Simulation summary

| formula | symmetry | case | theory | remark | result |
|---|---|---|---|---|---|
| Ni5Al3 | Cmmm | randomly placed Al vacancies, 6.2 per 100 lattice sites, or 17% of the Al sites, atoms at rest, averaged over directions | r²SCAN + Kubo-Greenwood on PBEsol geometries | not checked against measurements | residual (zero-temperature) resistivity 77.9 μΩ·cm; residual electrical resistivity normalized by defect concentration 12 μΩ cm per % of sites |
| β-Si3N4(0001) with OH and NH coverages of 6.0 and 6.0 nm⁻² | - | etch step (*N)2(*NH)SiF + HF(g) → (*N)2SiF2···*NH2 (HF adding across the Si-N back bond (to *NH)), supercell cross-section 1.50 nm² | HSE06-D3(BJ)//r²SCAN+rVV10 | not checked against measurements; the surface is metastable, as it has a lower form | adsorption energy E_ads before reaction (negative = exothermic) -0.39 eV; ΔE_rxn from isolated reactants to product 0.42 eV |